Computed values

r2SCAN gives Ag substituting for Ti in Ti2MoSb in P4/mmm, #123 (1 in every 16 substituted) an average DOS within approximately ±0.4 eV of the Fermi level of 0.655 states/eV per atom.
BEEF-vdW predicts that a (1 0 0)-oriented TaNbWSi6 surface in Fmm2, #42 (slab thickness = 9.2 Å) has an average DOS within approximately ±0.2 eV of the Fermi level of 0.395 states/eV per atom.
EAM (force field) predicts that CoNiCu2 in P3m1, #156 has a C44 of 45.14 GPa and a Poisson's ratio (Voigt–Reuss–Hill average) of 0.314.
r2SCAN+rVV10 gives iron tetranitride (FeN4) in P-1, #2 an average DOS within approximately ±0.4 eV of the Fermi level of 0.233 states/eV per atom and a maximum atom-resolved spin moment of 0.002 Bohr magnetons.
PET-OMat-S (machine-learned potential) gives ordered Sn0.5Ge0.5S1.5Se0.25Te0.25 in Cm, #8 a compression modulus of 40 GPa.
r2SCAN predicts that a (11-20)-oriented RaCa2As2 surface in P-3m1, #164 (slab thickness = 12.2 Å) has a surface energy per unit area of 0.7 J/m².
PBEsol predicts that orthorhombic tungsten monoboride has an average DOS within approximately ±0.4 eV of the Fermi level of 0.379 states/eV per atom.
r2SCAN+rVV10 gives a neutral missing Pd atom in Sc4Ru3Pd in P4/mmm, #123 (32-atom supercell, referenced to the pure elements) an energy of formation of 2.5 eV.
N12 predicts that a film with its surfaces parallel to the (101) planes of Ta3WRu2 (film thickness ~9 Å, {310}-oriented with respect to the parent cubic axes) has a theoretical band gap of 0.0 eV.
r2SCAN+rVV10 gives ordered PtS0.2SeTe0.8 in P3m1, #156 an average DOS within approximately ±0.4 eV of the Fermi level of 0.301 states/eV per atom.
LDA gives a (1 1 0)-oriented Ba2Sn3O8 surface in C2/m, #12 (slab thickness = 11.4 Å) (remark: doubtful: it includes the strain energy of another functional's geometry) a surface energy per unit area of 1.0 J/m².
r2SCAN predicts that a (1 1 0)-oriented MgY2Ag surface in P4/mmm, #123 (slab thickness = 5.2 Å) has a surface energy per unit area of 1.1 J/m².
r2SCAN gives Fe6BGe2 in P-62m, #189 a volume per atom of 11 A^3/atom.
EAM (force field) predicts that a (1 1 0)-oriented PtNi4 surface in I4/m, #87 (slab thickness = 8.0 Å) has a surface energy per unit area of 2.4 J/m².
PET-MAD-S 1.6+D3(BJ) (machine-learned potential) predicts that Se substituting for As (8-fold site) in Nb4Rh5As5 in I-4, #82 (1 in every 15 substituted) has a ΔE_sub of 0.3 eV.
HSE06 gives the (110) surface of Mg3ZrPt2 in Pmc21 (11.2 Å film) an electron work function of 3.9 eV.
PET-OMAD-S (machine-learned potential) gives Al4NPAs2 in Pmm2, #25 an E_form of -0.5 eV atom⁻¹.
HSE06 gives the (100) surface of BaIn2Te4 in P4/nbm (12.7 Å film) an average nearest-neighbour interatomic distance of 2.918 Å, a separation of the film's two opposite outermost atomic planes of 11.77 Å and a smallest interatomic separation of 2.784 Å.
HSE06 gives neutral F in an interstitial position in CrSb3S8 in R-3m, #166 (24-site supercell) an average DOS within approximately ±0.4 eV of the Fermi level of 0.201 states/eV per atom, a spin polarisation near the Fermi level of -16.43 %, a total magnetization of the cell of 3.59 Bohr magnetons and a maximum atom-resolved spin moment of 2.703 Bohr magnetons.
LDA predicts that Ca2Al3Se6 in C2/m, #12 has an average DOS within approximately ±0.4 eV of the Fermi level of 0.342 states/eV per atom.
r2SCAN gives a (11-20)-oriented BaPd2Ga surface in R-3m, #166 (slab thickness = 4.4 Å) a surface energy per unit area of 0.9 J/m².
r2SCAN+D3(BJ) gives a two-dimensional crystal of zirconium trisulfide (ZrS3) in P2_1/m, #11 (1 ML) an electron affinity (EA) of 4.8 eV.
BEEF-vdW predicts that MnSbTe in P2_1/c, #14 has a theoretical band gap of 0.0 eV.
PBEsol gives a (0 1 0)-oriented Ga3NP2 surface in Imm2, #44 (slab thickness = 5.5 Å) an electron affinity (EA) of 5.0 eV.